Calculated properties

compound  case  functional  remark  charge-state transition level (-/0) referenced to the VBM [eV]  charge-state transition level (-/0) under the CBM [eV]  charge-state transition level (2-/-) referenced to the VBM [eV]  charge-state transition level (2-/-) under the CBM [eV]
tetragonal hafnium dioxide  hafnium-site chromium  DD-RSH-CAM  less sure for a partly filled d or f shell; this method missed its lab check  2.17  5.15  4.66  2.66